rhombohedral Bi2Sn2Te3 in R-3m by r²SCAN+rVV10 => net magnetization 0.0 Bohr magnetons per atom
cubic Pb3WN4 in I-43m by HSE06 => net magnetization 0.0 Bohr magnetons per atom
Hf2RuTe2 in I4/mmm by r²SCAN+rVV10 (remark: the magnetic order is undecided) => net magnetization 0.2 Bohr magnetons per atom
monoclinic Ta5S8 in C2/m by r²SCAN+rVV10 => net magnetization 0.0 Bohr magnetons per atom
monoclinic MgAl4As4Te in P2_1 by r²SCAN => net magnetization 0.0 Bohr magnetons per atom
tetragonal Li4Ru6Ga2Al5 in I4/mmm by r²SCAN+rVV10 => net magnetization 0.0 Bohr magnetons per atom
cubic Hf13Ta3N16 in Pm-3m by r²SCAN => net magnetization 0.0 Bohr magnetons per atom
Cs2Sc5Cu6Sn6 in P3m1 by r²SCAN+rVV10 => net magnetization 0.0 Bohr magnetons per atom
NiRh3Pt2 in P4/mmm by r²SCAN (remark: the magnetic order is undecided) => net magnetization 0.3 Bohr magnetons per atom
rhombohedral Ti3Sn2N2 in R-3m by PBEsol => net magnetization 0.0 Bohr magnetons per atom
triclinic Gd12YCu3O24 in P-1 by HSE06 (remark: the magnetic order is undecided) => net magnetization 0.0 Bohr magnetons per atom
cinnabar CdTe in P3_221 by HSE06+D3 => net magnetization 0.0 Bohr magnetons per atom
triclinic FeGe16Si6O44(PO4) in P1 by r²SCAN (remark: the magnetic order is undecided) => net magnetization 0.1 Bohr magnetons per atom
brannerite CeTi2O6 by r²SCAN+rVV10 => net magnetization 0.0 Bohr magnetons per atom
tetragonal Cd2TiS4 in I-42m by HSE06+D3 => net magnetization 0.0 Bohr magnetons per atom
orthorhombic BaFeN2 in Cmce by r²SCAN => net magnetization 0.0 Bohr magnetons per atom
orthorhombic MgBeSc2O5 in Pbam by r²SCAN => net magnetization 0.0 Bohr magnetons per atom
rhombohedral EuGe26Si26Se in R3m by r²SCAN (remark: the magnetic order is undecided) => net magnetization 0.0 Bohr magnetons per atom
trigonal TlSi18As6 in P-31m by r²SCAN => net magnetization 0.0 Bohr magnetons per atom
TaReO6 in Pc by r²SCAN => net magnetization 0.0 Bohr magnetons per atom
half-Heusler LiInSn in F-43m by r²SCAN => net magnetization 0.0 Bohr magnetons per atom
CsCr6Te8 in P-3 by PBEsol (remark: the magnetic order is undecided) => net magnetization 0.0 Bohr magnetons per atom
orthorhombic Mo4CoIr3 in Pmm2 by r²SCAN => net magnetization 0.0 Bohr magnetons per atom
CsHf8Nb8Si16Sb9Te7 in P4mm by r²SCAN+rVV10 => net magnetization 0.0 Bohr magnetons per atom